According to GGA-PBEsol, InSn (P4/nmm, No. 129) (m/n superlattice, m = 2, n = 2) has a DOS within ~0.4 eV of E_F of 0.487 states/eV per atom.

According to LDA, TaTiCo2 (P4/mmm) (1 + 1 superlattice) has a magnetic moment per atom of 0.00 Bohr magnetons per atom.